Computed values

GGA-PBE predicts that tetragonal Ru2PrSi2 (I4/mmm) has a mean atomic volume of 18 Å³/atom.
r²SCAN predicts that CsNbF3 (Pm-3m) has a net magnetic moment μ of 0.0 μB per atom.
r²SCAN+U predicts that Co2CrSbO6 (R3) has a mean atomic volume of 11 Å³/atom.
r²SCAN gives orthorhombic BePtGd (Pnma) (remark: the magnetic order is undecided) a net magnetic moment μ of 2.5 μB per atom.
rev-vdW-DF2 gives rhombohedral PtGeI6 (R3) a net magnetic moment μ of 0.0 μB per atom.
r²SCAN+U fit to orders, mean field gives CsFeO2 (P41212) (transition: Néel) a T_N^MF (total-energy mapping) of 1392 K.
r²SCAN gives trigonal OsTiLaO6 (P312) a mean atomic volume of 13 Å³/atom.
r²SCAN+D4 gives triclinic SOCl3 (P1) a net magnetic moment μ of 0.0 μB per atom.
r²SCAN gives tetragonal HgCuCsS2 (I-4m2) a ρ_calc of 6.13 g/cm3, an E_hull (compound itself excluded from the hull) of 123 meV atom⁻¹ and an energy of cohesion of 2.76 eV per atom.
r²SCAN predicts that rhombohedral BiLi3S3 (R3c) has a shear modulus G of 20 GPa and a Young's modulus E of 49 GPa.
r²SCAN predicts that tetragonal ZrHfSi4 (I-4m2) has an E_form of -0.6 eV per atom.
r²SCAN gives TiTaC2 (R-3m) a centroid of the occupied tantalum d states of -5.06 eV.